Simulation summary

K2AuH5 in I4mm; DFT-r2SCAN; nearest-neighbour bond length d(Au–H) 1.64 Å; nearest-neighbour bond length d(K–H) 2.84 Å
Sr3Cr(BO3)3 in R-3; r2SCAN+U; nearest-neighbour bond length d(B–O) 1.36 Å; nearest-neighbour bond length d(Cr–O) 1.98 Å; nearest-neighbour bond length d(Sr–O) 2.52 Å